Calculations on polar orthorhombic (Pca21) ZrO2 with In on 12.5% of the cation sites and Nb on 12.5% of the cation sites (stress-free, one quasi-random Zr24In4Nb4O64 cell) with r²SCAN (remark: not checked against measurements) yield a one third of the trace of the optical dielectric tensor of 5.14.
Calculations on an O atom (bonded to 1 Ga and 3 Zn; 3.49 Å from the defect) at an O vacancy holding one H (charge -1; as H on metal; the missing O was bonded to 2 Ga and 2 Zn; nearest metals Zn at 1.9 Å, Ga at 2.1 Å, Ga at 2.1 Å, Zn at 2.2 Å and Zn at 3.2 Å) in amorphous Ga-Zn mixed oxide with a molar Ga-to-Zn ratio of 1:1 with LAK on r2SCAN geometries (remark: such values missed their lab check; a learned potential made the glass; metals trap two of the electrons, and in HSE06 such forms are almost never as stable as charge +1) yield a ¹⁷O quadrupole coupling constant (C_Q) of -2.15 MHz.